Simulation summary

At the r2SCAN level, a free-standing 1.17 nm diameter [100] nanowire of RuAl (Pm-3m) (24 atoms per repeat, as Al12Ru12) shows a fraction of bulk bonds broken in the ideal cut (bond cutoff 3.1 Å) of 22 % and a share of atoms with fewer nearest neighbours than in the bulk (ideal cut) of 67 %. According to transition-state theory on r²SCAN+rVV10, tetrakis(dimethylamido)hafnium adsorbed on a full inhibitor layer of benzenethiol (bound by PhSH → C6H5S* + ½ H2; 5.4 per nm²), less one molecule per cell, on clean Cu(111) surface (1.48 nm² slab cell, gas phase at 10 Pa) (remark: not checked against measurements; with estimated vibrations) has a log10 of the equilibrium fractional coverage by the intact molecule at 250 °C, ignoring reactions of -9.7. At the CCSD(T)//ωB97X-D3(BJ) level, gaseous cyclohexene shows an ionisation energy (vertical) of 9.27 eV and an AIE of 8.92 eV. According to LDA, polar orthorhombic Hf₀.₅Zr₀.₅O₂ (space group 29) with a cation-site Ge fraction of 18.8% (zero stress, single Hf₁₃Zr₁₃Ge₆O₆₄ SQS, single domain, axis 1 ∥ long axis, axis 3 ∥ P (fluorite reference)) (remark: not checked against measurements) has a piezoelectric tensor element e33 of -1.63 C/m², a piezoelectric tensor element e31 of -2.32 C/m², a piezoelectric tensor element e32 of -2.04 C/m², a piezoelectric tensor element e15 of -0.53 C/m² and a piezoelectric tensor element e24 of 1.22 C/m². At the r²SCAN+rVV10 level, the reaction NH3(g) → NH2* + H* (dissociative adsorption) at the two atoms of one dimer (bare Ge and bare Ge) on clean Ge(001)-2×1 (2.56 nm² cell) shows a N-Ge bond length of the newly formed bond in the product of 1.85 Å and a H-Ge bond length of the newly formed bond in the product of 1.54 Å. At the harmonic transition-state theory on RPBE//rev-vdW-DF2 level, the surface reaction AlH(CH₃)₂Cl(ads) + ScCl₂(ads) → Al(CH₃)₂Cl(ads) + ScHCl₂(ads) on Al/Sc-terminated Al₃Sc(111) (remark: the barrier may be too low, as DFT didn't follow the whole path; a lower minimum lies just before the saddle) shows a log10 of the forward rate coefficient in s⁻¹ per surface site at 200 °C, for unit coverages of the reactants of 12.4, a log10 of the forward rate coefficient in s⁻¹ per surface site at 300 °C, for unit coverages of the reactants of 12.3 and a log10 of the forward rate coefficient in s⁻¹ per surface site at 400 °C, for unit coverages of the reactants of 12.3. According to transition-state theory on ωB97M-V//r²SCAN+rVV10, the reaction BuPO3H2 → O2P(OH)Bu* + H* (by O-H scission; BuPO3H2 = butylphosphonic acid) on amorphous MoO₃ with an OH density of 4.1 nm⁻², as a model of native Mo oxide (1.46 nm² slab cell, gas phase at 10 Pa) (remark: r2SCAN+rVV10 missed its lab check on sticking probabilities; a higher saddle may lie on the way; no saddle was found; one patch of a glass that a learned potential made; the path is probably at a poor site; the product can fall back, so it assumes a further step that takes 1 s) has a log10 of net reaction events per site per second at 150 °C, disregarding competing reactions of -3.4, a log10 of net reaction events per site per second at 250 °C, disregarding competing reactions of -3.8, a log10 of net reaction events per site per second at 350 °C, disregarding competing reactions of -5.9 and a log10 of net reaction events per site per second at 450 °C, disregarding competing reactions of -7.4. At the r²SCAN+rVV10 level, Sn(OMe)4 adsorbed on α-cristobalite SiO2(101) with 4.9 single silanols per nm² (undissociated, 0.61 molecules/nm²) (remark: this method missed its lab check) shows an adsorption energy, defined as E(adsorbate/surface) − E(surface) − E(free adsorbate) of -1.75 eV. According to harmonic transition-state theory on optB88-vdW//rev-vdW-DF2, cyclo[CH₂CH₂CHCHCH₂CHCHCH]* + * → cyclo[CCH₂CH₂CHCHCH₂CHCH]* + H* over Rh(211) (remark: the same calculation in rev-vdW-DF2 missed its lab check on barriers) has a base-10 logarithm of the forward reaction rate constant in s⁻¹ at 200 °C of 8.9, a base-10 logarithm of the forward reaction rate constant in s⁻¹ at 300 °C of 9.6, a base-10 logarithm of the forward reaction rate constant in s⁻¹ at 400 °C of 10.1 and a log10 of the reverse rate coefficient in s⁻¹ per surface site at 300 °C, for unit coverages of the reacting species of 7.0. According to rev-vdW-DF2, adsorbed cyclo[CH₂CH₂CH₂CH₂CH₂CH₂] on the Si-terminated tetragonal WSi₂(112) surface has a ΔZPE_ads of 0 eV, a q_Bader(ads) of -0.06 e, a ΔΦ (after minus before adsorption) at one adsorbate per 1.24 nm² of -0.10 eV and a largest harmonic frequency of the adsorbed species of 2957 cm-1. At the B2GP-PLYP-D3(BJ)//ωB97X-D3(BJ) level, the gas-phase dissociative ionization e⁻ + TeCl(OMe) → Te(OMe)⁺ + Cl + 2 e⁻ (remark: not checked against measurements) shows a thermodynamic energy threshold E_thr at 0 K of 10.91 eV. At the ωB97M-V//ωB97X-D3(BJ) level, gaseous CdBr2 (name: cadmium dibromide) (remark: not checked against measurements) shows an AIE of 10.45 eV, a vertical EA of 0.60 eV, an electron affinity E(optimized neutral) − E(optimized anion) of 1.54 eV and an anion vertical detachment energy of 2.55 eV. At the optB88-vdW//rev-vdW-DF2 level, the reaction Ru(PhEt)(chd)* → Ru(chd)* + PhEt* on Ru(10-15) (PhEt: ethylbenzene, chd: 1,3-cyclohexadiene) (remark: the same calculation in rev-vdW-DF2 missed its lab check; the barrier may be too low, as DFT didn't follow the whole path) shows a transition-state energy referenced to the vapour-phase reactant of -5.30 eV. At the rev-vdW-DF2 level, SiBr₂I on tetragonal MoSi₂(112) with Si termination shows a q_Bader(ads) of -0.29 e, a ΔΦ (after minus before adsorption) at one adsorbate per 1.24 nm² of 0.37 eV and a largest harmonic frequency of the adsorbed species of 424 cm-1. According to r²SCAN+rVV10, a single H atom on a pristine freestanding hexagonal SiO₂ bilayer (landing-site geometry) (remark: within the noise) has an ω_max of the guest (harmonic, fixed sheet) of 184 cm-1, a frozen-sheet ν̃_harm of the 2nd highest guest mode of 88 cm-1 and a harmonic wavenumber of the guest with the sheet held still (3rd highest mode, negative if imaginary) of -151 cm-1. At the B2GP-PLYP-D3(BJ)//ωB97X-D3(BJ) level, the gas-phase dissociative ionization e⁻ + GeCl3(Me-amd) → GeCl3⁺ + Me-amd + 2 e⁻ (Me-amd: N,N'-dimethylacetamidinato) (remark: not checked against measurements) shows a thermodynamic energy threshold E_thr at 0 K of 12.01 eV.